DFT results

Within r2SCAN+rVV10, C16H28CuN2O10S4 (space group P-1) is found to have an atomic volume of 9 A^3/atom. Within r2SCAN+rVV10, Ni2WSe4 (space group I-42m) is found to have a Ni 3d partial density of states at the Fermi level per eV per Ni atom of 1.21, a W 5d partial density of states at the Fermi level per eV per W atom of 0.31 and a Se 4p partial density of states at the Fermi level per eV per Se atom of 0.29. intermetallic Sr₂IrAl (space group R3m) was studied in r2SCAN+rVV10, where its main component V_zz of the EFG tensor at Al equals 3.69 ×10²¹ V/m², its η of the EFG at Al equals 0.00, its absolute value of the nuclear quadrupole coupling constant of aluminum equals 13.1 MHz and its highest ν_NQR(Al) equals 3.92 MHz. Ga₂Al₂GeO₈ (space group C2/m) was studied in r²SCAN, where its CBM effective mass equals 0.37 m_e.